transition-state theory on r2SCAN+rVV10 (no better than guessing on published processes) predicts that the initial uptake of MoO2Cl2 with no inhibitor on bare Rh(111) versus amorphous HfO2 with 6.7 OH per nm² (precursor at 10 Pa) (remark: this method missed its lab check on sticking probabilities; first steps on ideal surfaces, not a film's selectivity; one patch of a glass that a learned potential made; this approach missed its lab check on selectivity; uptake on Rh(111) may be too high) has a base-10 logarithm of the uptake rate on Rh(111) relative to HfO$_2$ at 250 °C of 0.0, a base-10 logarithm of the uptake rate on Rh(111) relative to HfO$_2$ at 400 °C of 0.0 and a base-10 logarithm of the uptake rate on Rh(111) relative to HfO$_2$ at 550 °C of 0.0.